Computed values

Crystal, Space group, System, Method, Remark, Result
hafnium(III) nitride(10-10) surface, #194, 10.8 Å film, WC, -, density of states within about 0.2 eV of the Fermi energy 0.375 states/eV per atom
VSSe, #156, "2D form, 4 layers", PBE+D3(BJ), -, density of states within about 0.2 eV of the Fermi energy 0.796 states/eV per atom
CuSnO2, #99, "2D form, 3 layers", PBE+D3(BJ), doubtful, density of states within about 0.2 eV of the Fermi energy 0.301 states/eV per atom
HfZr2CN2, #164, -, GGA-PBEsol, -, density of states within about 0.2 eV of the Fermi energy 0.283 states/eV per atom
rocksalt cadmium(II) selenide(001) surface, -, 8.6 Å film, GGA-PBE, doubtful, density of states within about 0.2 eV of the Fermi energy 0.192 states/eV per atom
TiMo2Si6(001) surface, #21, 19.4 Å film, GGA-PBE, -, density of states within about 0.2 eV of the Fermi energy 0.438 states/eV per atom
B1 lutetium monosulfide(001) surface, -, 10.6 Å film, GGA-PBE, -, density of states within about 0.2 eV of the Fermi energy 0.452 states/eV per atom
Au4Ag, #71, -, GGA-PBEsol, -, density of states within about 0.2 eV of the Fermi energy 0.263 states/eV per atom
Hf2TiC2O(110) surface, #139, 9.1 Å film, WC, -, density of states within about 0.2 eV of the Fermi energy 0.318 states/eV per atom
Fe2Ni2AsP, R-3m, "(11-20) surface, 5.6 Å film", GGA-PBEsol, -, density of states within about 0.2 eV of the Fermi energy 0.959 states/eV per atom; degree of spin polarisation around E_F -39.35 %; maximum atom-resolved spin moment 1.990 μ_B
YGa3(0001) surface, #194, 4.5 Å film, GGA-PBE, doubtful, density of states within about 0.2 eV of the Fermi energy 0.367 states/eV per atom
ordered W0.5Mo0.5(010) surface, #65, 6.7 Å film, GGA-PBE, -, density of states within about 0.2 eV of the Fermi energy 0.909 states/eV per atom
HfZrAs2Br2, P2/m, "sheet, 1 layer", DFT-LDA, -, density of states within about 0.2 eV of the Fermi energy 0.227 states/eV per atom
1T-nickel ditelluride, -, -, DFT-LDA, -, density of states within about 0.2 eV of the Fermi energy 0.530 states/eV per atom; average electron speed at the Fermi level 6.139 10⁵ m/s
PbBi(001) surface, #225, 16.0 Å film, RPBE, -, density of states within about 0.2 eV of the Fermi energy 0.733 states/eV per atom
VSnSe4, #10, "2D form, 1 layer", GGA-PBE, -, density of states within about 0.2 eV of the Fermi energy 0.494 states/eV per atom; degree of spin polarisation around E_F 68.99 %